Simulation summary

amorphous SiO2 film surface with an areal OH density of 4.1/nm², tricarbonyl(trimethylenemethane)ruthenium adsorbed on a full inhibitor layer of (tert-butyl)(dimethylamino)dimethylsilane (bound by SiMe2(tBu)(NMe2) + H* → SiC6H15* + C2H7N; 2.1 per nm²), surface cell area 1.45 nm² by transition-state theory on rev-vdW-DF2//r2SCAN+rVV10 (remark: not checked against measurements; one patch of a glass that a learned potential made; the slab has a lower form; with estimated vibrations) => 150 °C rate constant for desorption as the intact molecule, as log10(k/s⁻¹) 12.0